First-principles data

According to PBEsol, K5As4 (space group P21/c) has an average volume per atom of 35 A^3/atom.
According to r2SCAN, rhombohedral NiCu2Al3 (space group R-3m, No. 166) has an average volume per atom of 13 A^3/atom.
At the r2SCAN+rVV10 level, hexagonal Ac5Ge3 (space group P63/mcm, No. 193) shows an average volume per atom of 34 A^3/atom.
At the r2SCAN level, monoclinic LiSr3AlSb2Se2 (space group P21/c, No. 14) shows an average volume per atom of 29 A^3/atom.
According to OFR2, cubic NiAsP (space group P213, No. 198) has an average volume per atom of 14 A^3/atom.
At the PBEsol level, rhombohedral Ni3SeS (space group R3, No. 146) shows an average volume per atom of 14 A^3/atom.
According to PBEsol, cubic CoCu12 (space group Im-3, No. 204) has an average volume per atom of 12 A^3/atom.
According to HSE06+D3, tetragonal MgBeTe2 (space group I-42d, No. 122) has an average volume per atom of 26 A^3/atom.
At the HSEsol level, triclinic Cs8Ta8Si8PoS39 (space group P1, No. 1) shows an average volume per atom of 26 A^3/atom.
According to r2SCAN, monoclinic MgMn3Au2Te12 (space group Pm, No. 6) has an average volume per atom of 29 A^3/atom.
At the r2SCAN+rVV10 level, monoclinic Os3Sb2S4 (space group P21/c, No. 14) shows an average volume per atom of 18 A^3/atom.
At the r2SCAN+rVV10 level, monoclinic ordered Ge0.0625Si0.9375C (space group Pm, No. 6) shows an average volume per atom of 10 A^3/atom.
At the r2SCAN+rVV10 level, BeZnAsI (space group P3m1) shows an average volume per atom of 25 A^3/atom.
At the r2SCAN level, AgZrO3 (space group P-1) shows an average volume per atom of 14 A^3/atom.
According to r2SCAN, rhombohedral B3C17 (space group R-3, No. 148) has an average volume per atom of 6 A^3/atom.
At the r2SCAN level, orthorhombic NaLi17O9 (space group Imm2, No. 44) shows an average volume per atom of 8 A^3/atom.
At the r2SCAN level, Ba2Mg17 (space group R-3m) shows an average volume per atom of 27 A^3/atom.
At the r2SCAN level, monoclinic BeGeSi5N8 (space group Pm, No. 6) shows an average volume per atom of 10 A^3/atom.
According to r2SCAN+rVV10, Hg5(SO4)S4 (space group I-4) has an average volume per atom of 20 A^3/atom.
According to r2SCAN, trigonal Au2Ti8N9 (space group P-3m1, No. 164) has an average volume per atom of 11 A^3/atom.
According to r2SCAN+rVV10, tetragonal LiCuCdSiSe4 (space group I-4, No. 82) has an average volume per atom of 23 A^3/atom.
At the r2SCAN level, tetragonal Rb2CaTeO4F2 (space group I4/mmm, No. 139) shows an average volume per atom of 15 A^3/atom.
According to r2SCAN, monoclinic Ni7CuGe4 (space group Pm, No. 6) has an average volume per atom of 12 A^3/atom.
According to r2SCAN, trigonal La2O2(O2) (space group P3121, No. 152) has an average volume per atom of 16 A^3/atom.
According to r2SCAN, orthorhombic V3ReFeSb (space group Amm2, No. 38) has an average volume per atom of 16 A^3/atom.
At the r2SCAN level, tetragonal La4MgSb5 (space group I4/m, No. 87) shows an average volume per atom of 34 A^3/atom.
At the HSE06 level, triclinic In8Ga8Al16O47Te (space group P1, No. 1) shows an average volume per atom of 12 A^3/atom.
According to r2SCAN+rVV10, Cs3Ga2AlTe6 (space group I4/mcm) has an average volume per atom of 36 A^3/atom.
According to r2SCAN, Sc2WO6 (space group P2/c) has an average volume per atom of 11 A^3/atom.
According to r2SCAN+rVV10, olivine-type Ca2SnS4 has an average volume per atom of 26 A^3/atom.
According to r2SCAN+rVV10, GdBi31O16Se31S (space group P4mm) has an average volume per atom of 24 A^3/atom.
According to r2SCAN, tetragonal Na2Li2BaMo3O12 (space group I41/acd, No. 142) (nonmagnetic calculation) has an average volume per atom of 14 A^3/atom.